crystal; symmetry; system; functional; remark; work function [eV]; lab value
TiSi2; Fddd; (011) surface, outer planes as cut: Si2/Si2/Ti2/Si2 at depths of 0.0/1.0/2.0/3.0 Å, axes: 4.8 × 8.3 × 8.5 Å; optB88-vdW//rev-vdW-DF2; not checked against measurements; 5.0; TiSi2 (Fddd): work function = 4.1 eV